Calculated properties

Within GGA-PBEsol, the (100) surface plane of BaLaNiRuO6 (I-4) (film thickness 8.3 Å) is found to have a DOS within ~0.2 eV of E_F of 0.326 states/eV per atom, a spin polarisation in the vicinity of the Fermi level of 10.20 % and a maximum local spin moment of 1.386 μB.
A Ga-for-Cd substitution (Ga_Cd) in chalcopyrite CdSnAs2 (1-in-8 replacement) was studied in GGA-PBEsol (remark: doubtful), where its substitution energy E_sub equals -0.06 eV.
Cd2HgSe2Te (Imm2) was studied in r²SCAN, where its a-axis length equals 4.455 Å, its b lattice parameter equals 4.460 Å and its unit cell dimension c equals 18.75 Å.
Within r²SCAN, an Al-for-Ge substitution (Al_Ge) (next to 3 Ir) in Mg4IrRhGe2 (P-6m2) (1-in-8 replacement) is found to have a DOS within ~0.4 eV of E_F of 0.328 states/eV per atom.